Calculated properties

Q: What does r2SCAN+rVV10 give for a surface N atom (bonded to 3 Al, and to Zr of the adsorbate; 0.1 Å above the adsorbate-free surface's top heavy atom) beside reacted ZrCp(NMe2)3 (split into C9H17N2Zr (on Al and N) and C2H6N (on Al)) on bare AlN(10-10) (coverage 0.59 per nm²) (remark: other products may be lower)?
A: The shortest N–Al bond length is 1.83 angstrom, the maximum N–Al bond length is 1.95 angstrom and the N–Zr bond length to the adsorbate is 2.28 angstrom.